Relaxed structures from a DFT study of Pd at the Σ9 (114)[1-10] symmetric tilt grain boundary in fcc Cu

They can include metastable forms and reference structures, such as a clean host or a free molecule. Learned potentials proposed many of the starting structures, and made any amorphous part.

A slab (Cu215Pd), relaxed in r2SCAN with the first 32 atoms held:
216
Lattice="10.1135 0 0 5.0567 10.727 0 0 0 35.8" pbc="T T F"
Cu 0.633 1.252 16.306
Cu 3.161 1.252 16.306
Cu 5.69 1.252 16.306
Cu 8.218 1.252 16.306
Cu 4.426 5.955 16.878
Cu 6.954 5.955 16.878
Cu 9.482 5.955 16.878
Cu 12.01 5.955 16.878
Cu 6.954 10.02 17.302
Cu 9.482 10.02 17.302
Cu 12.01 10.02 17.302
Cu 14.539 10.02 17.302
Cu 1.897 2.639 17.849
Cu 4.426 2.639 17.849
Cu 6.954 2.639 17.849
Cu 9.482 2.639 17.849
Cu 5.69 8.003 17.95
Cu 8.218 8.003 17.95
Cu 10.746 8.003 17.95
Cu 13.274 8.003 17.95
Cu 3.161 4.656 18.496
Cu 5.69 4.656 18.496
Cu 8.218 4.656 18.496
Cu 10.746 4.656 18.496
Cu 0.633 0.592 18.92
Cu 3.161 0.592 18.92
Cu 5.69 0.592 18.92
Cu 8.218 0.592 18.92
Cu 4.426 6.616 19.492
Cu 6.954 6.616 19.492
Cu 9.482 6.616 19.492
Cu 12.01 6.616 19.492
Cu 5.681 8.278 6.501
Cu 8.21 8.278 6.501
Cu 10.738 8.278 6.501
Cu 13.267 8.278 6.501
Cu 4.417 6.106 6.95
Cu 6.946 6.106 6.951
Cu 9.474 6.106 6.95
Cu 12.003 6.105 6.95
Cu 6.945 10.294 7.476
Cu 9.474 10.294 7.476
Cu 12.002 10.294 7.476
Cu 14.531 10.294 7.476
Cu 3.152 4.061 7.904
Cu 5.681 4.061 7.905
Cu 8.209 4.061 7.905
Cu 10.737 4.061 7.905
Cu 4.417 8.01 8.541
Cu 6.945 8.01 8.541
Cu 9.474 8.01 8.541
Cu 12.002 8.01 8.541
Cu 3.152 1.515 8.581
Cu 5.681 1.515 8.581
Cu 8.209 1.515 8.581
Cu 10.737 1.515 8.581
Cu 4.416 5.664 9.338
Cu 6.944 5.664 9.338
Cu 9.472 5.664 9.338
Cu 12.001 5.664 9.337
Cu 5.683 9.898 9.59
Cu 8.211 9.897 9.59
Cu 10.74 9.898 9.59
Cu 13.268 9.897 9.59
Cu 1.889 3.264 9.946
Cu 4.417 3.265 9.946
Cu 6.945 3.264 9.946
Cu 9.474 3.264 9.946
Cu 5.682 7.438 10.586
Cu 8.21 7.438 10.585
Cu 10.739 7.438 10.585
Cu 13.267 7.438 10.585
Cu 1.893 0.964 10.775
Cu 4.421 0.964 10.775
Cu 6.95 0.964 10.775
Cu 9.478 0.964 10.775
Cu 3.154 5.005 11.399
Cu 5.683 5.005 11.399
Cu 8.211 5.005 11.399
Cu 10.739 5.005 11.399
Cu 4.422 9.294 11.661
Cu 6.95 9.294 11.661
Cu 9.479 9.294 11.661
Cu 12.007 9.294 11.661
Cu 3.16 2.7 12.144
Cu 5.688 2.7 12.144
Cu 8.217 2.7 12.144
Cu 10.745 2.7 12.144
Cu 4.423 6.779 12.631
Cu 6.951 6.779 12.631
Cu 9.479 6.779 12.631
Cu 12.008 6.779 12.632
Cu 0.633 0.368 12.876
Cu 3.162 0.369 12.876
Cu 5.69 0.369 12.876
Cu 8.218 0.369 12.876
Cu 4.425 4.417 13.568
Cu 6.954 4.417 13.568
Cu 9.482 4.416 13.568
Cu 12.01 4.417 13.568
Cu 5.69 8.623 13.688
Cu 8.218 8.623 13.688
Cu 10.747 8.623 13.688
Cu 13.275 8.623 13.688
Cu 1.899 2.12 14.314
Cu 4.427 2.12 14.314
Cu 6.956 2.12 14.314
Cu 9.484 2.12 14.314
Cu 3.162 6.211 14.732
Cu 5.69 6.211 14.731
Cu 8.219 6.211 14.731
Cu 10.747 6.211 14.731
Cu 6.956 10.402 14.882
Cu 9.484 10.403 14.882
Cu 12.013 10.402 14.882
Cu 14.541 10.402 14.882
Cu 4.426 8.119 15.766
Cu 6.954 8.119 15.766
Cu 9.483 8.119 15.766
Cu 12.011 8.119 15.766
Cu 3.16 3.863 15.871
Cu 5.689 3.863 15.871
Cu 8.217 3.863 15.871
Cu 10.746 3.864 15.871
Cu 4.425 9.227 19.927
Cu 6.953 9.227 19.928
Cu 9.482 9.228 19.927
Cu 12.01 9.227 19.927
Cu 3.162 2.756 20.032
Cu 5.69 2.755 20.034
Cu 8.219 2.756 20.033
Cu 10.747 2.755 20.033
Cu 3.162 5.04 20.916
Cu 5.692 5.038 20.915
Cu 8.221 5.039 20.917
Cu 10.748 5.04 20.916
Cu 1.898 0.848 21.067
Cu 4.427 0.848 21.067
Cu 6.954 0.848 21.067
Cu 9.482 0.848 21.067
Cu 5.692 7.483 21.484
Cu 8.221 7.483 21.484
Cu 10.748 7.484 21.483
Cu 13.276 7.483 21.484
Cu 1.897 3.261 22.111
Cu 4.424 3.26 22.111
Cu 6.956 3.26 22.112
Cu 9.483 3.26 22.111
Cu 5.689 9.781 22.229
Cu 8.219 9.78 22.23
Cu 10.746 9.781 22.231
Cu 13.274 9.78 22.23
Cu 4.425 5.73 22.921
Cu 6.955 5.73 22.921
Cu 9.484 5.732 22.925
Cu 12.009 5.732 22.925
Cu 3.158 1.416 23.167
Cu 5.687 1.418 23.17
Cu 8.215 1.416 23.167
Cu 10.744 1.418 23.166
Cu 4.424 8.062 23.651
Cu 6.952 8.062 23.651
Cu 9.481 8.063 23.654
Cu 12.008 8.063 23.653
Cu 3.154 3.931 24.141
Cu 5.686 3.929 24.136
Cu 8.219 3.931 24.142
Cu 10.743 3.931 24.141
Cu 6.946 10.368 24.396
Cu 9.475 10.37 24.398
Cu 12.004 10.37 24.398
Cu 14.532 10.369 24.396
Cu 3.156 6.326 25.024
Cu 5.685 6.326 25.018
Cu 8.214 6.327 25.023
Cu 10.742 6.327 25.032
Cu 1.889 2.072 25.214
Cu 4.416 2.075 25.216
Cu 6.949 2.076 25.216
Cu 9.476 2.072 25.214
Cu 5.681 8.629 25.846
Cu 8.206 8.632 25.844
Cu 10.738 8.63 25.846
Cu 13.271 8.632 25.845
Cu 4.419 4.529 26.207
Cu 6.947 4.529 26.206
Cu 9.473 4.531 26.217
Cu 12.007 4.53 26.217
Cu 0.624 0.302 26.461
Cu 3.151 0.302 26.46
Cu 5.681 0.301 26.458
Cu 8.211 0.302 26.46
Cu 4.423 6.877 27.213
Cu 6.939 6.877 27.213
Cu 9.456 6.905 27.212
Cu 12.02 6.906 27.212
Cu 3.152 2.642 27.266
Cu 5.682 2.642 27.259
Cu 8.213 2.643 27.266
Cu 10.739 2.636 27.267
Cu 6.946 9.417 27.889
Cu 9.475 9.425 27.889
Cu 12.002 9.425 27.889
Cu 14.531 9.417 27.889
Cu 3.196 4.925 28.335
Cu 5.682 4.922 28.323
Cu 8.168 4.925 28.335
Pd 10.739 4.963 28.436
Cu 5.682 0.731 28.848
Cu 0.625 0.72 28.854
Cu 3.157 0.722 28.851
Cu 8.207 0.722 28.852
Cu 1.907 2.86 29.326
Cu 4.422 2.894 29.304
Cu 6.942 2.894 29.305
Cu 9.458 2.86 29.326

A slab (Cu215Pd), relaxed in r2SCAN with the first 32 atoms held:
216
Lattice="10.1135 0 0 5.0567 10.727 0 0 0 35.8" pbc="T T F"
Cu 0.633 1.252 16.306
Cu 3.161 1.252 16.306
Cu 5.69 1.252 16.306
Cu 8.218 1.252 16.306
Cu 4.426 5.955 16.878
Cu 6.954 5.955 16.878
Cu 9.482 5.955 16.878
Cu 12.01 5.955 16.878
Cu 6.954 10.02 17.302
Cu 9.482 10.02 17.302
Cu 12.01 10.02 17.302
Cu 14.539 10.02 17.302
Cu 1.897 2.639 17.849
Cu 4.426 2.639 17.849
Cu 6.954 2.639 17.849
Cu 9.482 2.639 17.849
Cu 5.69 8.003 17.95
Cu 8.218 8.003 17.95
Cu 10.746 8.003 17.95
Cu 13.274 8.003 17.95
Cu 3.161 4.656 18.496
Cu 5.69 4.656 18.496
Cu 8.218 4.656 18.496
Cu 10.746 4.656 18.496
Cu 0.633 0.592 18.92
Cu 3.161 0.592 18.92
Cu 5.69 0.592 18.92
Cu 8.218 0.592 18.92
Cu 4.426 6.616 19.492
Cu 6.954 6.616 19.492
Cu 9.482 6.616 19.492
Cu 12.01 6.616 19.492
Cu 5.681 8.278 6.501
Cu 8.21 8.278 6.501
Cu 10.738 8.278 6.501
Cu 13.266 8.278 6.501
Cu 4.417 6.105 6.95
Cu 6.946 6.105 6.95
Cu 9.474 6.105 6.95
Cu 12.002 6.105 6.95
Cu 6.945 10.294 7.476
Cu 9.473 10.294 7.476
Cu 12.002 10.294 7.476
Cu 14.53 10.294 7.476
Cu 3.152 4.061 7.905
Cu 5.68 4.061 7.905
Cu 8.209 4.061 7.904
Cu 10.737 4.061 7.904
Cu 4.417 8.009 8.541
Cu 6.945 8.009 8.541
Cu 9.473 8.009 8.541
Cu 12.002 8.009 8.541
Cu 3.152 1.515 8.58
Cu 5.68 1.515 8.58
Cu 8.209 1.515 8.581
Cu 10.737 1.515 8.581
Cu 4.415 5.664 9.338
Cu 6.944 5.664 9.338
Cu 9.472 5.664 9.337
Cu 12 5.664 9.338
Cu 5.682 9.897 9.59
Cu 8.211 9.897 9.59
Cu 10.739 9.897 9.59
Cu 13.268 9.897 9.59
Cu 1.888 3.264 9.946
Cu 4.416 3.264 9.946
Cu 6.945 3.264 9.946
Cu 9.473 3.264 9.946
Cu 5.682 7.437 10.585
Cu 8.21 7.437 10.585
Cu 10.738 7.437 10.586
Cu 13.267 7.437 10.586
Cu 1.893 0.964 10.775
Cu 4.421 0.964 10.775
Cu 6.949 0.964 10.775
Cu 9.478 0.964 10.775
Cu 3.154 5.005 11.399
Cu 5.682 5.005 11.399
Cu 8.211 5.005 11.399
Cu 10.739 5.005 11.399
Cu 4.422 9.294 11.661
Cu 6.95 9.294 11.661
Cu 9.479 9.294 11.661
Cu 12.007 9.294 11.661
Cu 3.16 2.7 12.144
Cu 5.688 2.7 12.143
Cu 8.216 2.7 12.144
Cu 10.745 2.7 12.144
Cu 4.423 6.779 12.631
Cu 6.951 6.779 12.631
Cu 9.479 6.779 12.632
Cu 12.008 6.779 12.632
Cu 0.633 0.368 12.876
Cu 3.162 0.368 12.876
Cu 5.69 0.368 12.876
Cu 8.218 0.368 12.876
Cu 4.425 4.416 13.568
Cu 6.953 4.416 13.567
Cu 9.482 4.416 13.567
Cu 12.01 4.416 13.568
Cu 5.69 8.623 13.688
Cu 8.218 8.623 13.688
Cu 10.746 8.623 13.688
Cu 13.275 8.623 13.688
Cu 1.899 2.12 14.314
Cu 4.427 2.12 14.314
Cu 6.956 2.12 14.314
Cu 9.484 2.12 14.314
Cu 3.162 6.211 14.731
Cu 5.69 6.211 14.731
Cu 8.218 6.211 14.731
Cu 10.746 6.211 14.731
Cu 6.956 10.402 14.882
Cu 9.484 10.402 14.882
Cu 12.012 10.402 14.882
Cu 14.541 10.402 14.882
Cu 4.425 8.119 15.766
Cu 6.954 8.119 15.766
Cu 9.482 8.119 15.766
Cu 12.01 8.119 15.766
Cu 3.161 3.863 15.871
Cu 5.689 3.863 15.871
Cu 8.217 3.863 15.871
Cu 10.746 3.863 15.871
Cu 4.424 9.227 19.926
Cu 6.954 9.227 19.927
Cu 9.482 9.227 19.929
Cu 12.01 9.227 19.928
Cu 3.162 2.755 20.032
Cu 5.691 2.755 20.033
Cu 8.219 2.755 20.032
Cu 10.747 2.756 20.032
Cu 3.163 5.039 20.915
Cu 5.692 5.039 20.916
Cu 8.22 5.039 20.915
Cu 10.748 5.04 20.915
Cu 1.898 0.849 21.067
Cu 4.427 0.848 21.067
Cu 6.954 0.848 21.067
Cu 9.483 0.848 21.067
Cu 5.692 7.484 21.484
Cu 8.22 7.484 21.485
Cu 10.748 7.484 21.483
Cu 13.276 7.483 21.485
Cu 1.897 3.26 22.11
Cu 4.425 3.259 22.11
Cu 6.955 3.259 22.11
Cu 9.483 3.26 22.11
Cu 5.69 9.781 22.229
Cu 8.218 9.781 22.232
Cu 10.746 9.781 22.234
Cu 13.275 9.781 22.232
Cu 4.426 5.731 22.921
Cu 6.954 5.731 22.921
Cu 9.483 5.731 22.922
Cu 12.01 5.731 22.922
Cu 3.159 1.416 23.166
Cu 5.686 1.417 23.17
Cu 8.214 1.417 23.166
Cu 10.744 1.416 23.168
Cu 4.424 8.065 23.653
Cu 6.952 8.064 23.653
Cu 9.481 8.064 23.652
Cu 12.008 8.065 23.652
Cu 3.158 3.93 24.137
Cu 5.686 3.928 24.137
Cu 8.214 3.93 24.137
Cu 10.743 3.929 24.14
Cu 6.947 10.372 24.4
Cu 9.473 10.37 24.403
Cu 12.005 10.371 24.403
Cu 14.532 10.372 24.4
Cu 3.156 6.326 25.02
Cu 5.685 6.326 25.02
Cu 8.214 6.326 25.019
Cu 10.742 6.329 25.022
Cu 1.891 2.075 25.212
Cu 4.415 2.073 25.218
Cu 6.949 2.073 25.218
Cu 9.473 2.075 25.212
Cu 5.681 8.631 25.846
Cu 8.213 8.627 25.845
Cu 10.738 8.631 25.849
Cu 13.263 8.627 25.845
Cu 4.417 4.531 26.208
Cu 6.949 4.531 26.208
Cu 9.476 4.533 26.21
Cu 12.003 4.533 26.21
Cu 0.624 0.299 26.457
Cu 3.15 0.299 26.472
Cu 5.681 0.303 26.463
Cu 8.212 0.299 26.472
Cu 4.417 6.879 27.208
Cu 6.944 6.879 27.208
Cu 9.473 6.885 27.214
Cu 12.002 6.885 27.213
Cu 3.151 2.644 27.265
Cu 5.681 2.648 27.259
Cu 8.211 2.644 27.265
Cu 10.738 2.653 27.257
Cu 6.959 9.391 27.887
Cu 9.479 9.424 27.894
Cu 11.998 9.425 27.893
Cu 14.517 9.392 27.886
Cu 3.156 4.946 28.319
Cu 5.681 4.939 28.317
Cu 8.206 4.946 28.319
Cu 10.738 4.947 28.322
Pd 0.624 0.726 28.934
Cu 3.196 0.745 28.865
Cu 8.166 0.745 28.865
Cu 5.681 0.75 28.851
Cu 4.422 2.934 29.299
Cu 6.941 2.934 29.298
Cu 1.905 2.971 29.305
Cu 9.457 2.971 29.305
